Computed values

Nb5Sb4 on Si(110); r2SCAN; interfacial energy: 0.73 J/m²
TaIr/Ge(001) metal-semiconductor junction; r2SCAN; interfacial energy: 1.35 J/m²
Cu/F-terminated diamond(001) metal-semiconductor junction; r2SCAN; interfacial energy: -2.54 J/m²
MoNi₄/AlN(10-10) metal-semiconductor junction; r2SCAN; interfacial energy: 2.91 J/m²
Nb₃Ga/InP(110) metal-semiconductor junction; r2SCAN; interfacial energy: 0.04 J/m²
Mg on ZnTe(110); r2SCAN; interfacial energy: -0.41 J/m²
LaRh₂/6H-SiC(0001) metal-semiconductor junction; r2SCAN; interfacial energy: 1.03 J/m²
ZrNi₂Si₂/AlN(0001) metal-semiconductor junction; r2SCAN; interfacial energy: 2.11 J/m²
WSi2 on Si(001), with segregated Ge; r2SCAN; interfacial energy: 1.70 J/m²
NiAl on β-Ga2O3(010); r2SCAN; interfacial energy: 0.21 J/m²
Ru/GaSb(001) metal-semiconductor junction; r2SCAN; interfacial energy: 1.21 J/m²
WC on GaN(0001); r2SCAN; interfacial energy: 2.08 J/m²